{"compound": "aqueous cleavage of the Si-N bond of Si(OSi(OH)3)(OH)2-NHSiH3 (a cluster model of nitride with silica on it) by OH⁻", "system": "plus 3 explicit H2O, etchant conc. 1 M, proceeding associatively", "method": "PBE0-D3(BJ)/SMD//B3LYP-D4", "remark": "this method missed its lab check; the change with temperature is unreliable; ωB97M-V's Si-N barriers are far below those from measured etch rates", "log10(k_Eyring/s⁻¹) per bond at 80 °C with 1 mol/L etchant": 3.6}
{"compound": "Si-N bond-breaking reaction in wet etching of silicon nitride (modeled as a Si(NH2)2(OH)-NHSiH3 cluster) by aqueous OH⁻ with N(CH3)4⁺", "system": "3 additional explicit water molecules, 1 M preassociated etchant, associative pathway", "method": "LC-ωPBE-D3(BJ)/SMD//B3LYP-D4", "remark": "this method missed its lab check; the change with temperature is unreliable; ωB97M-V's Si-N barriers are far below those from measured etch rates", "log10 of the pseudo-first-order Eyring rate constant per bond in s⁻¹ at 80 °C and 1 mol/L preassociated etchant": 2.8}
{"compound": "oxidation of the Al–Sb bond in the AlSb cluster model Al(OH)2(H2O)-SbH2 by H2O2 in aqueous solution", "system": "3 additional explicit water molecules, 1 M etchant, stepwise oxidation", "method": "ωB97M-V/C-PCM//B3LYP-D4", "remark": "this method missed its lab check; the change with temperature is unreliable; the metal has fewer neighbors than in many solids, so may react far more easily than its film; the metal may hold too few waters; ωB97M-V's barriers on metals are below measured ones", "log10(k_Eyring/s⁻¹) per bond at 80 °C with 1 mol/L etchant": 4.2}
{"compound": "the aqueous cleavage of the Ge-H bond of Ge(SiH3)F2-H (a cluster model of SiGe) by water", "system": "3 further explicit waters, in pure water, associative path", "method": "ωB97M-V/C-PCM//B3LYP-D4", "remark": "this method missed its lab check; the change with temperature is unreliable; ωB97M-V's barriers for Ge and SiGe are far above those from measured etch rates", "log10 of the Eyring rate constant per bond (s⁻¹) in pure water at 80 °C": -6.0, "log10 of the Eyring rate constant per bond (s⁻¹) in pure water at 160 °C": -3.9}
{"compound": "Si nitride Si-N scission by H3PO4 (SiF3-NH2 cluster, aqueous phase)", "system": "plus 3 explicit H2O, etchant conc. 1 M, proceeding associatively", "method": "ωB97M-V/C-PCM//B3LYP-D4", "remark": "this method missed its lab check; the change with temperature is unreliable; another path, with a much lower barrier, may be taken instead; ωB97M-V's Si-N barriers are far below those from measured etch rates", "log10(k_Eyring/s⁻¹) per bond at 80 °C with 1 mol/L etchant": 2.9, "log10(k_Eyring/s⁻¹) per bond at 160 °C with 1 mol/L etchant": 4.8}
{"compound": "rupture of the silicon–oxygen bond of the low-k organosilicate model compound Si(CH3)2F-OSiH3 by HF in an aqueous medium", "system": "plus 3 explicit H2O, etchant conc. 1 M, proceeding associatively", "method": "LC-ωPBE-D3(BJ)/SMD//B3LYP-D4", "remark": "this method missed its lab check; the change with temperature is unreliable", "log10(k_Eyring/s⁻¹) per bond at 80 °C with 1 mol/L etchant": 0.8}
{"compound": "the aqueous oxidation of the Si-Ge bond of Si(GeH3)(OH)2-GeH3 (a cluster model of SiGe) by H2O2 with NH3", "system": "3 further explicit waters, etchant at 1 mol/L, its parts already together, multistep oxidation", "method": "r²SCAN-D4/SMD//B3LYP-D4", "remark": "this method missed its lab check; the change with temperature is unreliable; ωB97M-V's barriers for Ge and SiGe are far above those from measured etch rates", "log10 of the pseudo-first-order Eyring rate constant per bond in s⁻¹ at 80 °C and 1 mol/L preassociated etchant": 6.4}
{"compound": "aqueous cleavage of the Si-C bond of Si(OH)3-C2H5 (a cluster model of a low-k film, as made or after a plasma) by F⁻", "system": "plus 3 explicit H2O, etchant conc. 1 M, proceeding associatively", "method": "r²SCAN-D4/SMD//B3LYP-D4", "remark": "this method missed its lab check; the change with temperature is unreliable", "log10(k_Eyring/s⁻¹) per bond at 80 °C with 1 mol/L etchant": -11.6}
{"compound": "the aqueous cleavage of the Si-N bond of Si(OSiH3)3-NHSiH3 (a cluster model of silicon oxynitride) by H3PO4", "system": "3 further explicit waters, etchant at 1 mol/L, associative path", "method": "PBE0-D3(BJ)/SMD//B3LYP-D4", "remark": "this method missed its lab check; the change with temperature is unreliable; ωB97M-V's Si-N barriers are far below those from measured etch rates", "log10(k_Eyring/s⁻¹) per bond at 80 °C with 1 mol/L etchant": 2.6, "log10(k_Eyring/s⁻¹) per bond at 160 °C with 1 mol/L etchant": 2.4}
{"compound": "aqueous oxidation of the Ge-Ge bond of GeH2(GeH3)-GeH3 (a cluster model of germanium) by H2O2 with HF", "system": "3 extra explicit H2O, preassociated etchant at 1 mol/L, concerted oxidation", "method": "r²SCAN-D4/SMD//B3LYP-D4", "remark": "this method missed its lab check; the change with temperature is unreliable; B3LYP-D4 and ωB97M-V disagree, so the saddle may be misplaced; ωB97M-V's barriers for Ge and SiGe are far above those from measured etch rates", "log10 of the pseudo-first-order Eyring rate constant per bond in s⁻¹ at 80 °C and 1 mol/L preassociated etchant": -4.5}
{"compound": "the aqueous cleavage of the Si-N bond of Si(NH2)(OH)2-NHSiH3 (a cluster model of silicon nitride) by F⁻", "system": "3 further explicit waters, etchant at 1 mol/L, associative path", "method": "r²SCAN-D4/SMD//B3LYP-D4", "remark": "this method missed its lab check; the change with temperature is unreliable; ωB97M-V's Si-N barriers are far below those from measured etch rates", "log10(k_Eyring/s⁻¹) per bond at 80 °C with 1 mol/L etchant": 2.9}
{"compound": "the aqueous cleavage of the In-N bond of In(OH)2(H2O)-NH2 (a cluster model of InN) by HBr", "system": "3 further explicit waters, etchant at 1 mol/L, its parts already together, a path on which the metal first binds the new group", "method": "ωB97M-V/C-PCM//B3LYP-D4", "remark": "this method missed its lab check; the change with temperature is unreliable; the metal has fewer neighbors than in many solids, so may react far more easily than its film; the metal may hold too few waters; ωB97M-V's barriers on metals are below measured ones", "log10 of the pseudo-first-order Eyring rate constant per bond in s⁻¹ at 80 °C and 1 mol/L preassociated etchant": 6.8}
{"compound": "Si–H bond cleavage in Si(OH)2F-H by HF in aqueous solution", "system": "plus 3 explicit H2O, etchant conc. 1 M, proceeding associatively", "method": "LC-ωPBE-D3(BJ)/SMD//B3LYP-D4", "remark": "this method missed its lab check; the change with temperature is unreliable", "log10(k_Eyring/s⁻¹) per bond at 80 °C with 1 mol/L etchant": 0.3}
{"compound": "the aqueous cleavage of the Si-H bond of Si(OSiH3)3-H (a cluster model of silicon's native oxide) by OH⁻ with N(CH3)4⁺", "system": "3 further explicit waters, etchant at 1 mol/L, its parts already together, associative path", "method": "ωB97M-V/C-PCM//B3LYP-D4", "remark": "this method missed its lab check; the change with temperature is unreliable", "log10 of the pseudo-first-order Eyring rate constant per bond in s⁻¹ at 80 °C and 1 mol/L preassociated etchant": 4.3}
{"compound": "the aqueous cleavage of the Si-N bond of Si(NHSiH3)2F-NHSiH3 (a cluster model of silicon nitride) by water (helped by H3PO4)", "system": "3 further explicit waters, etchant at 1 mol/L, associative path", "method": "ωB97M-V/C-PCM//B3LYP-D4", "remark": "this method missed its lab check; the change with temperature is unreliable; ωB97M-V's Si-N barriers are far below those from measured etch rates", "log10(k_Eyring/s⁻¹) per bond at 80 °C with 1 mol/L etchant": 2.8, "log10(k_Eyring/s⁻¹) per bond at 160 °C with 1 mol/L etchant": 2.4}
{"compound": "cleavage of the Si–O bond by aqueous F⁻ in the Si(OSiH3)3-OH cluster model of SiO2", "system": "plus 3 explicit H2O, etchant conc. 1 M, proceeding associatively", "method": "PBE0-D3(BJ)/SMD//B3LYP-D4", "remark": "this method missed its lab check; the change with temperature is unreliable", "log10(k_Eyring/s⁻¹) per bond at 80 °C with 1 mol/L etchant": -2.5}
{"compound": "rupture of the Si–N bond of Si(NHSiH3)2F-NHSiH3 (a molecular model of silicon nitride) by a water molecule aided by the H2PO4⁻ anion under aqueous conditions", "system": "plus 3 explicit H2O, etchant conc. 1 M, proceeding associatively", "method": "LC-ωPBE-D3(BJ)/SMD//B3LYP-D4", "remark": "this method missed its lab check; the change with temperature is unreliable; ωB97M-V's Si-N barriers are far below those from measured etch rates", "log10(k_Eyring/s⁻¹) per bond at 80 °C with 1 mol/L etchant": 5.0, "log10(k_Eyring/s⁻¹) per bond at 160 °C with 1 mol/L etchant": 4.5}
{"compound": "aqueous-phase scission of the Si-C linkage by OH⁻ in the Si(OSiH3)2(OH)-CH3 cluster representing an organosilicate low-κ dielectric", "system": "plus 3 explicit H2O, etchant conc. 1 M, proceeding associatively", "method": "r²SCAN-D4/SMD//B3LYP-D4", "remark": "this method missed its lab check; the change with temperature is unreliable", "log10(k_Eyring/s⁻¹) per bond at 80 °C with 1 mol/L etchant": -7.9}
{"compound": "aqueous cleavage of the Si-O bond of Si(OH)-O at a corner of the prism Si6O9, on the edge between its two triangles, whose other corners bear H (a cluster model of SiO2) by F⁻", "system": "plus 3 explicit H2O, etchant conc. 1 M, proceeding associatively", "method": "ωB97M-V/C-PCM//B3LYP-D4", "remark": "this method missed its lab check; the change with temperature is unreliable", "log10(k_Eyring/s⁻¹) per bond at 80 °C with 1 mol/L etchant": 3.3}
{"compound": "GeH(GeH3)2-H + H2O2 reaction (Ge–H oxidation, aqueous, Ge cluster model)", "system": "concerted oxidation with 3 additional explicit waters, etchant concentration 1 mol L⁻¹", "method": "ωB97M-V/C-PCM//B3LYP-D4", "remark": "this method missed its lab check; the change with temperature is unreliable; B3LYP-D4 and ωB97M-V disagree, so the saddle may be misplaced; probably too high, as this functional overestimates saddles with a long O-O bond; ωB97M-V's barriers for Ge and SiGe are far above those from measured etch rates", "log10(k_Eyring/s⁻¹) per bond at 80 °C with 1 mol/L etchant": -14.1}
{"compound": "rupture of the silicon–oxygen bond of the low-k organosilicate model compound Si(CH3)3-OSiH3 by H3PO4 in an aqueous medium", "system": "adduct-free direct pathway, 1 M etchant, 3 added explicit waters", "method": "r²SCAN-D4/SMD//B3LYP-D4", "remark": "this method missed its lab check; the change with temperature is unreliable", "log10(k_Eyring/s⁻¹) per bond at 80 °C with 1 mol/L etchant": -4.1, "log10(k_Eyring/s⁻¹) per bond at 160 °C with 1 mol/L etchant": -2.7}
{"compound": "aqueous cleavage of the Ga-O bond of Ga(OH)2(H2O)-OSn(OH)3 (a cluster model of an oxide of In, Ga, Zn or Sn, such as IGZO or ITO) by F⁻", "system": "3 extra explicit H2O, [etchant] = 1 M, incoming ligand coordinates to the metal first", "method": "r²SCAN-D4/SMD//B3LYP-D4", "remark": "this method missed its lab check; the change with temperature is unreliable; the metal has fewer neighbors than in many solids, so may react far more easily than its film; the metal may hold too few waters; ωB97M-V's barriers on metals are below measured ones; forms with a further bridge, which can be much lower, were left out", "log10(k_Eyring/s⁻¹) per bond at 80 °C with 1 mol/L etchant": 9.4}
{"compound": "the aqueous cleavage of the Si-O bond of Si(OH)F2-OSiH3 (a cluster model of SiO2) by OH⁻ with N(CH3)4⁺", "system": "3 further explicit waters, etchant at 1 mol/L, its parts already together, associative path", "method": "PBE0-D3(BJ)/SMD//B3LYP-D4", "remark": "this method missed its lab check; the change with temperature is unreliable", "log10 of the pseudo-first-order Eyring rate constant per bond in s⁻¹ at 80 °C and 1 mol/L preassociated etchant": 4.0}
{"compound": "aqueous cleavage of the Si-Si bond of SiH(NH2)2-SiH3 (a cluster model of silicon-rich nitride) by OH⁻", "system": "plus 3 explicit H2O, etchant conc. 1 M, proceeding associatively", "method": "ωB97M-V/C-PCM//B3LYP-D4", "remark": "this method missed its lab check; the change with temperature is unreliable", "log10(k_Eyring/s⁻¹) per bond at 80 °C with 1 mol/L etchant": 4.8}
{"compound": "aqueous cleavage of the Si-N bond of Si(NH2)2(OH)-NHSiH3 (a cluster model of silicon nitride) by water (helped by acetic acid)", "system": "plus 3 explicit H2O, etchant conc. 1 M, proceeding associatively", "method": "PBE0-D3(BJ)/SMD//B3LYP-D4", "remark": "this method missed its lab check; the change with temperature is unreliable; probably overstates the barrier, as another protonated group would leave first; ωB97M-V's Si-N barriers are far below those from measured etch rates", "log10(k_Eyring/s⁻¹) per bond at 80 °C with 1 mol/L etchant": 6.1}
{"compound": "Hf–N bond breaking by HF2⁻(aq) in the Hf(OH)3-NH2 cluster model of an oxidized Hf nitride surface", "system": "3 extra explicit H2O, [etchant] = 1 M, incoming ligand coordinates to the metal first", "method": "r²SCAN-D4/SMD//B3LYP-D4", "remark": "this method missed its lab check; the change with temperature is unreliable; the metal has fewer neighbors than in many solids, so may react far more easily than its film; the metal may hold too few waters; ωB97M-V's barriers on metals are below measured ones", "log10(k_Eyring/s⁻¹) per bond at 80 °C with 1 mol/L etchant": 5.5}
{"compound": "wet-chemical scission of the hafnium silicate model compound Si(OH)3–OHf(OH)3 at its Si–O linkage by F⁻ in aqueous medium", "system": "plus 3 explicit H2O, etchant conc. 1 M, proceeding associatively", "method": "r²SCAN-D4/SMD//B3LYP-D4", "remark": "this method missed its lab check; the change with temperature is unreliable; the metal has fewer neighbors than in many solids, so may react far more easily than its film; the metal may hold too few waters; forms with a further bridge, which can be much lower, were left out", "log10(k_Eyring/s⁻¹) per bond at 80 °C with 1 mol/L etchant": 2.9}
{"compound": "aqueous Si-N bond-breaking etch reaction between two HF molecules and the Si(OH)3-N(SiH3)2 cluster model of SiN_x", "system": "3 additional explicit water molecules, 1 M preassociated etchant, associative pathway", "method": "PBE0-D3(BJ)/SMD//B3LYP-D4", "remark": "this method missed its lab check; the change with temperature is unreliable; ωB97M-V's Si-N barriers are far below those from measured etch rates", "log10 of the pseudo-first-order Eyring rate constant per bond in s⁻¹ at 80 °C and 1 mol/L preassociated etchant": 1.3}
{"compound": "aqueous cleavage of the Si-O bond of Si(OH)2-O in the ring Si(OH)2O(Si(OH)2O)2 (a cluster model of strained SiO2) by F⁻", "system": "plus 3 explicit H2O, etchant conc. 1 M, proceeding associatively", "method": "r²SCAN-D4/SMD//B3LYP-D4", "remark": "this method missed its lab check; the change with temperature is unreliable", "log10(k_Eyring/s⁻¹) per bond at 80 °C with 1 mol/L etchant": 4.9}
{"compound": "aqueous Si-O scission with HF as the etching species (Si(OH)3-OSiH3 cluster for SiO2)", "system": "plus 2 explicit H2O, etchant conc. 1 M, proceeding associatively", "method": "ωB97M-V/C-PCM//B3LYP-D4", "remark": "this method missed its lab check; the change with temperature is unreliable", "log10(k_Eyring/s⁻¹) per bond at 80 °C with 1 mol/L etchant": 0.5}
{"compound": "aqueous cleavage of the Si-O bond of Si(OH)2-O in the ring Si(OH)2O(Si(OH)2O) (a cluster model of strained SiO2) by water (helped by H3PO4)", "system": "plus 3 explicit H2O, etchant conc. 1 M, proceeding associatively", "method": "LC-ωPBE-D3(BJ)/SMD//B3LYP-D4", "remark": "this method missed its lab check; the change with temperature is unreliable", "log10(k_Eyring/s⁻¹) per bond at 80 °C with 1 mol/L etchant": 6.4, "log10(k_Eyring/s⁻¹) per bond at 160 °C with 1 mol/L etchant": 5.4}
{"compound": "aqueous Si-O scission with OH⁻ as the etching species (Si(OH)2F-OSi(OH)3 cluster for SiO2)", "system": "plus 4 explicit H2O, etchant conc. 1 M, proceeding associatively", "method": "PBE0-D3(BJ)/SMD//B3LYP-D4", "remark": "this method missed its lab check; the change with temperature is unreliable", "log10(k_Eyring/s⁻¹) per bond at 80 °C with 1 mol/L etchant": 6.7}